With harmonic transition-state theory on optB88-vdW//rev-vdW-DF2, we obtain for the reaction CCHCHC(C)CHC* → CCHCHCCHC* + C* on Ru(0001) (remark: the same calculation in rev-vdW-DF2 missed its lab check on barriers) a log10 of the forward rate constant in s⁻¹ at 200 °C of 4.0, a log10 of the forward rate constant in s⁻¹ at 300 °C of 5.6, a log10 of the forward rate constant in s⁻¹ at 400 °C of 6.8 and a common logarithm of the rate constant of the back reaction in s⁻¹ per site, at 300 °C and unit coverages of 3.5. With harmonic transition-state theory on rev-vdW-DF2, we obtain for the reaction MoO(CH3)Cl3* → MoOCl3* + CH3* on Mo(111) (remark: this method missed its lab check on barriers; only an estimate, as no saddle converged; a reactant or product has no intact minimum; further bonds break past the saddle) a log10 of the forward rate constant in s⁻¹ at 200 °C of 4.1, a log10 of the forward rate constant in s⁻¹ at 300 °C of 5.9 and a log10 of the forward rate constant in s⁻¹ at 400 °C of 7.2.